Calculated properties

| compound | system | method | remark | thermochemical reaction threshold ΔE(0 K) [eV] |
|---|---|---|---|---|
| electron-impact ion-pair formation from gas-phase GaCl(OH) yielding GaCl⁺ and OH⁻ | - | ωB97M-V//ωB97X-D3(BJ) | not checked against measurements | 10.19 |
| gas-phase negative ion formation via e⁻ + InH2(OH) → InH(OH) + H⁻ | - | r2SCAN-D4//ωB97X-D3(BJ) | not checked against measurements | 2.12 |
| gas-phase dissociative ionization e⁻ + Ti(vinyl)Cl3 → Ti(vinyl)Cl2 + Cl⁺ + 2 e⁻ | - | CCSD(T)//ωB97X-D3(BJ) | not checked against measurements; some of this molecule's thresholds have a large triples correction | 17.02 |
| gas-phase dissociative electron attachment e⁻ + CoCl2(NHMe2) → CoCl2⁻ + HNMe2 | - | r2SCAN-D4//ωB97X-D3(BJ) | not checked against measurements | -1.19 |
| the gas-phase dissociative electron attachment e⁻ + Mo(NH2)2 → Mo(NH2)⁻ + NH2 | - | CCSD(T)//ωB97X-D3(BJ) | not checked against measurements | 3.00 |
| electron-impact ion-pair formation from gas-phase Bi(SH)2 yielding Bi(SH)⁺ and SH⁻ | - | PBE0-D3(BJ)//ωB97X-D3(BJ) | not checked against measurements | 7.63 |
| gas-phase ion-pair formation e⁻ + SiH(OEt)2 → Si(OEt)2⁺ + H⁻ + e⁻ | - | r2SCAN-D4//ωB97X-D3(BJ) | not checked against measurements | 9.26 |
| the gas-phase dissociative electron attachment e⁻ + S(OH)(OiPr) → S(OH) + OiPr⁻ | - | ωB97M-V//ωB97X-D3(BJ) | not checked against measurements | 1.10 |
| the gas-phase dissociative ionization e⁻ + Al(NH2)2 → Al(NH2)⁺ + NH2 + 2 e⁻ | - | PBE0-D3(BJ)//ωB97X-D3(BJ) | not checked against measurements | 11.01 |
| the gas-phase dissociative electron attachment e⁻ + Si(allyl)Cl3 → SiCl3 + allyl⁻ | - | CCSD(T)//ωB97X-D3(BJ) | not checked against measurements | 2.89 |
| dissociative electron ionisation of an isolated TaHF3 molecule into TaHF2⁺, atomic fluorine and 2 outgoing electrons | - | r2SCAN-D4//ωB97X-D3(BJ) | not checked against measurements | 14.21 |
| gas-phase dissociative electron attachment e⁻ + AlH2(NEtMe) → AlH(NEtMe) + H⁻ | - | B2GP-PLYP-D3(BJ)//ωB97X-D3(BJ) | not checked against measurements | 3.07 |
| the gas-phase ion-pair formation e⁻ + Rh(NH2)(chd) → Rh(chd)⁺ + NH2⁻ + e⁻ | chd: 1,3-cyclohexadiene | r2SCAN-D4//ωB97X-D3(BJ) | not checked against measurements | 8.85 |
| dissociative electron capture by gaseous InCl3 to give InCl2⁻ and atomic chlorine | - | ωB97M-V//ωB97X-D3(BJ) | not checked against measurements | 0.38 |
| the gas-phase dissociative electron attachment e⁻ + SeO2(OH)2 → SeO(OH)2 + O⁻ | - | ωB97M-V//ωB97X-D3(BJ) | not checked against measurements | 0.92 |
| dissociative ionization of gaseous SiBr4 into SiBr3 + Br⁺ + 2 e⁻ by electron impact | - | ωB97M-V//ωB97X-D3(BJ) | not checked against measurements | 15.46 |
| Br⁻ + Nb channel in DEA to gaseous NbBr | - | CCSD(T)//ωB97X-D3(BJ) | not checked against measurements | 0.63 |
| gas-phase negative ion formation via e⁻ + SiF2ClBr → SiFClBr + F⁻ | - | ωB97M-V//ωB97X-D3(BJ) | not checked against measurements | 3.37 |
| the gas-phase dissociative ionization e⁻ + HfH → Hf⁺ + H + 2 e⁻ | - | CCSD(T)//ωB97X-D3(BJ) | not checked against measurements; includes a large, rough spin-orbit shift; an atom's spin-orbit lowering may be too small | 9.23 |
| gas-phase negative ion formation via e⁻ + GaOCl → GaCl + O⁻ | - | CCSD(T)//ωB97X-D3(BJ) | not checked against measurements | 1.76 |
| H⁻ + Sn channel in DEA to gaseous SnH | - | PBE0-D3(BJ)//ωB97X-D3(BJ) | not checked against measurements; an atom's spin-orbit lowering may be too small | 1.88 |
| gas-phase ion-pair formation e⁻ + SiMe(NMe2)2 → Si(NMe2)2⁺ + CH3⁻ + e⁻ | - | CCSD(T)//ωB97X-D3(BJ) | not checked against measurements | 9.17 |
| electron-induced heterolytic dissociation GeH2(CO) → GeH2⁻ + CO⁺ in the gas phase | - | B2GP-PLYP-D3(BJ)//ωB97X-D3(BJ) | not checked against measurements | 13.73 |
| the gas-phase ion-pair formation e⁻ + SiF3(NH2) → SiF3⁺ + NH2⁻ + e⁻ | - | CCSD(T)//ωB97X-D3(BJ) | not checked against measurements | 13.47 |